PET-OMAD-S (machine-learned potential) predicts that trigonal ordered Mg₀.₂₅Zn₀.₇₅S₀.₅Se₀.₅ in P3m1, no. 156 (remark: without LO-TO splitting) has a maximum zone-center phonon frequency (no LO-TO splitting) of 350 cm-1.
r²SCAN gives ZnAl4As4S in R3m (on the lattice of ZnGa4As4S) (remark: without LO-TO splitting) a maximum zone-center phonon frequency (no LO-TO splitting) of 453 cm-1.
PET-MAD-S 1.6 (machine-learned potential) gives monoclinic AlB₃Ga₂N₂P₄ in Cm, no. 8 (remark: without LO-TO splitting) a maximum zone-center phonon frequency (no LO-TO splitting) of 908 cm-1.
r²SCAN gives MnCo3Ga4 in P4/mmm (+1% uniaxial strain along [001]) (remark: without LO-TO splitting) a maximum zone-center phonon frequency (no LO-TO splitting) of 252 cm-1.
GGA-PBEsol predicts that LiCuTe in F-43m (remark: without LO-TO splitting) has a maximum zone-center phonon frequency (no LO-TO splitting) of 315 cm-1.
GGA-PBEsol gives La2S3 in R-3 (remark: without LO-TO splitting) a maximum zone-center phonon frequency (no LO-TO splitting) of 306 cm-1.
HSE gives L12 Fe₃Pt ((111) biaxial strain, ε∥ = +3%, ε⊥ = 0) (remark: doubtful: the cells may be in different spin or electronic states, so their differences needn't come from the stated change; without LO-TO splitting) a maximum zone-center phonon frequency (no LO-TO splitting) of 257 cm-1.
MACE-MPA-0 (machine-learned potential) predicts that orthorhombic Au₂BaSnTe₄ in I222, no. 23 (remark: without LO-TO splitting) has a maximum zone-center phonon frequency (no LO-TO splitting) of 173 cm-1.